r2SCAN+U predicts that Na2Cu5Si4O14 in P-1 (remark: without LO-TO splitting) has a highest zone-center phonon of 1030 cm⁻¹. r2SCANh predicts that monoclinic CaGa2O4 (remark: without LO-TO splitting) has a highest zone-center phonon of 786 cm⁻¹.